DFT results

GGA-PBEsol gives PtNiTi2Si2 [P-4m2] (remark: doubtful) a directionally averaged hole effective mass (harmonic mean) of 0.881 m0. rVV10 predicts that AsSbS3 [C2/m] has a directionally averaged hole effective mass (harmonic mean) of 1.171 m0, a shear modulus (VRH average) of 10.35 GPa, a polycrystalline Young's modulus (Hill) of 27.27 GPa, a highest zone-center phonon frequency of the computed cell of 323.0 cm^-1 and a VRH Poisson's ratio of 0.317. PBE+D3(BJ) predicts that GaIn5Se6 [Cm] has a directionally averaged hole effective mass (harmonic mean) of 0.106 m0. r2SCAN meta-GGA predicts that In3AlGaSb5 [Cm] has a directionally averaged hole effective mass (harmonic mean) of 0.064 m0 and a mixing energy relative to GaAl4Sb5 and GaIn4Sb5 in the Imm2 structure of 2.332 meV atom⁻¹. revPBE+D3(BJ) predicts that Al2PO5 [P-1] (remark: doubtful) has a directionally averaged hole effective mass (harmonic mean) of 4.483 m0. PBE+D3(BJ) gives a 2D form of β-ZrNCl (layer count 1) a directionally averaged hole effective mass (harmonic mean) of 2.625 m0. GGA-PBE gives SnZrTiSiO8 [P-1] a directionally averaged hole effective mass (harmonic mean) of 1.861 m0 and a highest zone-center phonon frequency of the computed cell of 776.3 cm^-1. AM05 gives MgZnIn4O8 [F-43m] (remark: doubtful) a directionally averaged hole effective mass (harmonic mean) of 1.639 m0.